First-principles data

compound; space group; case; method; remark; energy of formation [eV per atom]
RaMg2S3; Immm; -; PET-MAD-S 1.6 (machine-learned potential); -; -1.9
In2BiO5; C2/c; -; GGA-PBEsol; -; -1.3
In2GaAlTe4; C2; -; vdW-DF2; doubtful: it includes the strain energy of another functional's geometry; -0.4
W2Mo3S9Se; Cm; sheet, 1 layer; LDA; doubtful: it includes the strain energy of another functional's geometry; -1.0
ScZrS3; P-6c2; -; HSE06; -; -1.9
TaTi3Si4; Cmc21; -; PET-OMAD-S (machine-learned potential); -; -0.8
Y2Ni2AlGa3; Cm; -; LDA; doubtful: it includes the strain energy of another functional's geometry; -0.7
Li7Mg5Ni4Ag2; Cm; -; r²SCAN; -; 0.0